Pt (#225), substitutional Hf (Pt site) at the 1/2⟨110⟩ dislocation of edge character, b = 1/2⟨110⟩, ξ ∥ ⟨112⟩, (111) glide plane, defect repeated periodically every 9.6 Å along the line | PBEsol | distance from Hf to its nearest atom (at the core): 2.75 Å | Löwdin charge of Hf (at the core): 0.12 e | distance of its best site from the core's centre: 3.3 Å | excess Voronoi volume of its best site in the clean core: 4.5 %